According to PBEsol ΔSCF on r2SCAN+rVV10 geometries, a Cl atom (in Cl4Ta; bonded to Ta) of the adsorbed product of the step TaCl5 → TaCl4* + Cl* on clean Cu(111) (at a coverage of 1.14/nm²) (remark: not checked against measurements; the product may have lower forms) has a ΔEB(Cl 2p3/2) + Φ(adsorbate-free surface), relative to the average over 5 Cl bonded to Ta in gaseous TaCl5 of -2.35 eV.